Q: What does HSE06 give for a substitutional Fe impurity at the La site in hexagonal La2O3?
A: The Fe–O nearest-neighbour bond length for charge -1 is 1.95 angstrom, the Δr(Fe) from the lattice site, q = -1 is 0.41 angstrom, the Fe–O nearest-neighbour bond length for charge -2 is 1.87 angstrom, the Δr(Fe) from the lattice site, q = -2 is 1.04 angstrom, the Fe–O nearest-neighbour bond length for charge -3 is 1.85 angstrom and the Δr(Fe) from the lattice site, q = -3 is 0.96 angstrom.

Task: estimate the r2SCAN result for a Fe interstitial defect in rhombohedral BaTiO3 (remark: this charge state isn't settled).
Answer: Fe–O nearest-neighbour bond length for charge -2 1.83 angstrom

Q: What does HSE06 give for a substitutional Fe impurity at the Mg site in ordered Mg0.5Zn0.5O [No. 26] (alloy with ordered site occupancies)?
A: The Fe–O nearest-neighbour bond length for charge +1 is 1.89 angstrom, the Δr(Fe) from the lattice site, q = +1 is 0.01 angstrom, the Fe–O nearest-neighbour bond length for charge 0 is 1.98 angstrom and the Δr(Fe) from the lattice site, q = 0 is 0.03 angstrom.

Q: What does r2SCAN give for interstitial Fe in ZrO2 [Pca21]?
A: The Fe–O nearest-neighbour bond length for charge +5 is 1.80 angstrom, the Fe–O nearest-neighbour bond length for charge +4 is 1.82 angstrom, the Fe–O nearest-neighbour bond length for charge +3 is 1.84 angstrom, the Fe–O nearest-neighbour bond length for charge +1 is 1.91 angstrom, the Fe–O nearest-neighbour bond length for charge -1 is 1.94 angstrom and the Fe–O nearest-neighbour bond length for charge -2 is 1.89 angstrom.